With LDA (VWN), we obtain for MnFe2Pd9 (P4/mmm) (same cell size and shape as MnFe2Ni9) a density of states within about 0.4 eV of the Fermi energy of 0.951 states/eV per atom, a near-EF spin polarization of -14.73 % and a max. atomic spin moment ms of 3.220 Bohr magnetons.
With r²SCAN, we obtain for ordered TiGe0.5Si1.5 (P2/c) ((001) in-plane biaxial strain of +1%) a density of states within about 0.4 eV of the Fermi energy of 0.342 states/eV per atom, a ΔE vs. the undeformed cell of 2.533 meV per atom and an average in-plane stress (σxx + σyy)/2 (tensile > 0) of 2.884 GPa.
With r²SCAN, we obtain for WV3SeTe7 (Pm) (+1% biaxial strain in the (001) plane) a density of states within about 0.4 eV of the Fermi energy of 0.634 states/eV per atom.
With PBE+D3(BJ), we obtain for ZrTiSn2Se8 (P2/m) (on the lattice of ZrTiSn2S8) a density of states within about 0.4 eV of the Fermi energy of 0.277 states/eV per atom.
With LDA, we obtain for IrPt2Ni5Si8 (Pm) (+1.2% biaxial strain in the (001) plane) a density of states within about 0.4 eV of the Fermi energy of 0.269 states/eV per atom.
Calculations on MnPt6Ni5 (P4/mmm) (+2% biaxial strain in the (001) plane) with PBE yield a density of states within about 0.4 eV of the Fermi energy of 1.369 states/eV per atom, a near-EF spin polarization of -36.56 %, a max. atomic spin moment ms of 3.725 Bohr magnetons and an average in-plane stress (σxx + σyy)/2 (tensile > 0) of 3.822 GPa.
Calculations on Hf3ZrTi2N6 (Pm) (+1.5% biaxial strain in the (001) plane, other dimensions held) with RPBE yield a density of states within about 0.4 eV of the Fermi energy of 0.381 states/eV per atom.
With r²SCAN, we obtain for Ti2MoAlC2 (P63mc) (at 5 GPa) a density of states within about 0.4 eV of the Fermi energy of 0.328 states/eV per atom.
With PBE, we obtain for HfMo2ReS8 (P3m1) a density of states within about 0.4 eV of the Fermi energy of 0.274 states/eV per atom.
Calculations on Co3Ni3Sn4TeS3 (Cm) (-0.8% [010] uniaxial strain) with r²SCAN yield a density of states within about 0.4 eV of the Fermi energy of 0.600 states/eV per atom.
With PBE, we obtain for MgZn4O8 (F-43m) (remark: doubtful) a density of states within about 0.4 eV of the Fermi energy of 1.242 states/eV per atom.
With RPBE, we obtain for FeRu (Pm-3m) (-1% biaxial strain in the (001) plane) a density of states within about 0.4 eV of the Fermi energy of 0.951 states/eV per atom and a max. atomic spin moment ms of 2.590 Bohr magnetons.